DFT results

compound; space group; system; method; electron affinity χ [eV]
InAl2Sb3 (100); I-4m2; 4.4 Å thick film; DFT (PBEsol); 3.81